Calculated properties

1. Cu(110) (clean surface), ordered monolayer of the carboxylic acid C13H26O2 (R-COOH → RCOO* + ½ H2, R = dodecyl), 5.58 molecules/nm², 1 per cell: rev-vdW-DF2 (remark: this kind of calculation missed its lab check; such tilts were far too large) tail tilt angle θ from the surface normal 22 °
2. bare Rh(111), ordered monolayer of the amine C12H27N (R-NH2 → RNH2*, R = dodecyl), 5.36 molecules per nm², 1 per cell: rev-vdW-DF2 (remark: this kind of calculation missed its lab check; such tilts were far too large) tail tilt angle θ from the surface normal 5 °
3. Ru(0001) (clean surface), ordered monolayer of the phosphonic acid C12H27O3P (R-PO(OH)2 → RPO3H* + ½ H2, R = dodecyl), 3.17 molecules/nm², 1 per cell: rev-vdW-DF2 (remark: this kind of calculation missed its lab check; such tilts were far too large) tail tilt angle θ from the surface normal 53 °
4. W(110) (clean surface), ordered monolayer of the alcohol C10H5F17O (R-OH → RO* + ½ H2, R = 1H,1H,2H,2H-perfluorodecyl), 3.54 molecules/nm², 1 per cell: rev-vdW-DF2 (remark: this kind of calculation missed its lab check; such tilts were far too large) tail tilt angle θ from the surface normal 31 °